First-principles data

According to PBEsol on r²SCAN geometries, Sn dissolved in tungsten semicarbide [P-31m] (rich limits set by the pure elements or spontaneous vacancies, ignoring other compounds) (remark: the same calculation in r2SCAN missed its lab check; this route is in doubt) has an equilibrium activation energy of diffusion by W vacancies, from its most stable site (W-rich) of 4.30 eV and an equilibrium activation energy of diffusion by W vacancies, from its most stable site (C-rich) of 4.20 eV.